Computed values

With HSEsol, we obtain for a Co3AlSi5(100) slab in C2/c, no. 15 (11.4-Å-thick slab) (remark: doubtful: it includes the strain energy of another functional's geometry) a specific surface energy of 2.11 J/m².
With HISS, we obtain for a Mn4AlSnC2(11-20) slab in P-6m2, no. 187 (5.9-Å-thick slab) (remark: not the ground state; doubtful) a work function of 4.27 eV.
Calculations on antimony-site bismuth (BiSb) in Ti6InSb2 in P-62m, no. 189 (25% Bi-doped) with GGA-PBEsol yield an average DOS within approximately ±0.4 eV of the Fermi level of 0.820 states/eV per atom.
Calculations on germanium-site bismuth (BiGe) (4-fold site) in Sn2Ge3SiN8 in Imm2, no. 44 (on 1 of 6 sublattice sites) with LDA (remark: doubtful) yield a net spin magnetization integrated over the cell of 0.169 μB and a maximum spin magnetic moment on a single atom of 0.021 μB.
With HSE06, we obtain for TiCu3Ag5 in Imm2, no. 44 an average DOS within approximately ±0.4 eV of the Fermi level of 0.369 states/eV per atom, a spin polarization P close to the Fermi level of 21.90 % and a maximum spin magnetic moment on a single atom of 1.305 μB.
Calculations on Zr6In4AlGa in I4/mmm, no. 139 with HSE06 yield an atomic volume of 20.9 Å³/atom.
With LDA, we obtain for gallium-site titanium (TiGa) (site 3 of 6) in Ga6AlP3As4 in Cm, no. 8 (on 1 of 18 sublattice sites) a net spin magnetization integrated over the cell of 1 μB and a maximum spin magnetic moment on a single atom of 0.619 μB.
Calculations on gallium-site beryllium (BeGa) (site 3 of 4) in In4Ga4P3As5 in P3m1, no. 156 (on 1 of 12 sublattice sites) with SCAN+rVV10 (remark: doubtful: it includes the strain energy of another functional's geometry) yield a substitutional energy of 0.54 eV.